First-principles data

NH$_{2}$/H-terminated GaN(10-10) (one NH$_{2}$ on each surface Ga, one H on each surface N), band of the free N-H stretch of hydrogen-bonded NH2 bonded to Ga (one mode per cell) at the reacting site after the step N-H* + HfCl4 → N-HfCl3* + HCl, 1.0 nm² cell | r2SCAN+rVV10 (remark: not checked against measurements; the product may have lower forms) | infrared intensity (per cell, field normal to the surface) 0.0 km/mol
Si(100)-(2×1):H,OH (one of each per dimer, OH at the same end of every dimer in a row), band of the Hf-Cl stretch of Cl bonded to Hf (3 modes per cell) at the reacting site before the step O-H* + O-HfCl3* → (O)2HfCl2* + HCl (earlier: HfCl4 binds at O-H and loses Cl as HCl), 1.2 nm² cell | r2SCAN+rVV10 (remark: not checked against measurements) | infrared intensity (per cell, field normal to the surface) 34 km/mol
α-cristobalite SiO$_{2}$(101) surface with 4.9 single silanol groups per nm², band of the bend of CH bonded to two C and Hf (the 2nd highest in wavenumber of 5 such; 2 modes per cell) at the reacting site after the step O-Hf(C5H5)2Cl* + H2O → O-Hf(C5H5)2(OH)* + HCl (earlier: HfCp2Cl2 binds at O-H and loses Cl as HCl), 1.6 nm² cell | PBEsol (remark: not checked against measurements; another conformer than in r2SCAN+rVV10; the product may have lower forms) | infrared intensity (per cell, field normal to the surface) 0.0 km/mol
amorphous InGaZnO$_{4}$ with 6.9 OH/nm², band of the Ga-O stretch of OH bonded to Ga (one mode per cell) at the reacting site before the step O-H* + O-SiH2(NHtBu)* → (O)2SiH2* + tBuNH2 (earlier: SiH2(NHtBu)2 binds at O-H and loses NHtBu as tBuNH2), 1.2 nm² cell | r2SCAN+rVV10 (remark: not checked against measurements; one small patch, and a learned potential made the glass) | infrared intensity (per cell, field normal to the surface) 3.6 km/mol